## InGa2AlO6 (R3), neutral In vacancy, 40-atom cell, from the pure elements
PET-OMat-S (machine-learned potential) results
E_form: 7.34 eV

## V6SnSb (Pm-3)
PBE results
lattice constant a: 4.948 Å